Computed values

bare Co(0001), surface Co atom (bonded to H and 9 Co; level with the adsorbate-free surface's top heavy atom; one of 2 alike) beside reacted B2H6 (split into B2H5 (on Co) and H (on Co)), coverage 1.19 per nm²; r2SCAN on r2SCAN+rVV10 geometries (remark: other products may be lower); Co Bader charge (ground state): 0.07 e; Bader charge of Co with the core hole (hole charge included): -0.05 e; Co atomic spin moment (ground state): 1.81 μB; μ_spin(Co) with the core hole: 0.46 μB